Computed values

According to RS-DDH, Pb6Se5Te (Pmmm) has a calculated largest gap near EF of 0.464 eV and a calculated electronic gap between occupied and empty levels of 0.464 eV.